formula; symmetry; functional; incompressibility [GPa]
K5Sr2O2; P4/mmm, tetragonal; DFT-r2SCAN; 7